crystal; system; functional; remark; segregation energy of the most favorable segregation site, with respect to an interstitial site in bulk NiAl (negative for binding) [eV]
interstitial H at the Σ7 (321)[-111] symmetric tilt grain boundary in CsCl-type NiAl; one solute atom per 0.92 nm²; RPBE; not checked against measurements; -0.47